When a C atom (bonded to 4 Si at 1.86 to 1.92 Å; 3.1 Å from the defect's centre; 6.4 Å into the 4H-SiC from the interface at the Si face (0001) of 4H-SiC) at Si on C's site (charge +1; spin moment 1 μB; 6.4 Å into the 4H-SiC from the interface at the Si face (0001) of 4H-SiC) in a stack of SiO2 on polar 4H-SiC surfaces is calculated with HSE06 ΔSCF (remark: atoms' shifts narrowly missed their lab check; one small model of the interface; the mean of any spin-split line; not converged with the cell's size), the C 1s CLS vs. the mean BE inside defect-free 4H-SiC is 0.56 eV.
We ran detailed balance with unit sticking on RPBE//rev-vdW-DF2 on Ru(EtCp)(dmpd) adsorbed on Ru(10-15) (dmpd: 2,4-dimethylpentadienyl) (remark: the same calculation in rev-vdW-DF2 missed its lab check on binding energies) and found that its log10 k_des (s⁻¹) at 200 °C is 1.2, its log10 k_des (s⁻¹) at 300 °C is 4.0 and its log10 k_des (s⁻¹) at 400 °C is 6.0.
We ran r²SCAN+rVV10 on the reaction SiH3(g) + H* → SiH4(g) (abstraction by a radical) at a surface C atom on hydrogen-terminated 4H-SiC(000-1) surface (cell area 0.98 nm²) and found that its change in the supercell dipole moment along the outward surface normal from the pre-reaction surface to the TS is -0.16 e Å and its net change over the step in the simulation cell's out-of-plane dipole (positive outwards, initial surface to final surface, any gas-phase product removed) is -0.05 e Å.
We ran rev-vdW-DF2 on the band of the bend of OH bonded to Si (mixed with the rock of CH3 bonded to N; one mode per cell) at the reacting site after the step O-H* + Hf(NEtMe)4 → O-Hf(NEtMe)3* + HNEtMe on Si(100)-(2×1), with one OH and one H on each dimer, and every OH on the same side of the row (1.2 nm² cell) (remark: the product may have lower forms) and found that its harmonic normal-mode frequency is 1059 cm⁻¹.
We ran ωB97X-V on an intermediate of the gas-phase ligand exchange MoF5 + AlCl3 → MoClF4 + AlCl2F (doublet, with both the old and the new bonds) and found that its Mo–F distance (bond broken in the reaction) is 2.11 Å, its MBO of the Mo–F bond that breaks in the reaction is 0.34, its Al–Cl distance (bond broken in the reaction) is 2.28 Å, its MBO of the Al–Cl bond that breaks in the reaction is 0.65, its r(Mo–Cl) for the bond made in the reaction is 2.51 Å and its MBO of the Mo–Cl bond that forms in the reaction is 0.66.
We ran rev-vdW-DF2 on CH3C(a) → CH2C(a) + H(a) on the Rh(111) facet (remark: not checked against measurements) and found that its ΔEr (each adsorbed species calculated separately) is 0.23 eV.
When the reaction Ru(acac)(CO)2* → Ru(CO)2* + acac* on Al-terminated RuAl(100) (acac: acetylacetonate) is calculated with r²SCAN+rVV10//rev-vdW-DF2 (remark: this method puts whole depositions too far uphill), the ΔEr (each adsorbed species calculated separately) is 0.15 eV.
We ran ωB97M(2)//PBE0-D3(BJ) on the gas-phase reaction [InH2I]2 → 2 InH2I (remark: not checked against measurements) and found that its heat of dissociation at 298 K is 111.1 kJ mol⁻¹.